First-principles data

| Crystal | Symmetry | System | Theory | Remark | Isotropic part of the ⁷⁵As hyperfine interaction [MHz] | Axial component T of the As-75 hyperfine tensor (A∥ = a_iso + 2T) [MHz] |
|---|---|---|---|---|---|---|
| zinc-blende GaAs | F-43m | Ti on Ga's site, charge 0, spin 1/2, about D2d symmetry, nucleus: As with 4 Ga at 2.45 to 2.46 Å, 6.18 Å from the atom with the most spin, mean of 4 alike | HSE06 | the isotropic part lacks core polarization; in a test radical the isotropic part was over 25% off the all-electron value | -2.30 | -0.75 |